First-principles data

1. SrSnS$_{3}$ (Cmcm), S-site Te (5-fold site), 1 of 18 replaced: evGW0@r2SCAN calculated widest gap near the Fermi level 1.065 eV, calculated gap between filled and empty levels 1.065 eV